| Crystal | Case | Theory | Remark | Magnitude of the electrostatic potential step across it [V] | Thickness between its outer atomic planes [Å] |
|---|---|---|---|---|---|
| α-In2Se3-prototype monolayer GaInSe2Te (top to bottom Se-In-Te-Ga-Se) | the polar form is the one with its fourfold metal below, lowest form kept from a search in a 3×1 cell, on the polar form's lattice, space group P1 | r2SCAN+rVV10 | not checked against measurements; rough, as the gap is nearly or fully closed; only roughly relaxed, and may have returned to the polar or another known form | 0.31 | 7.60 |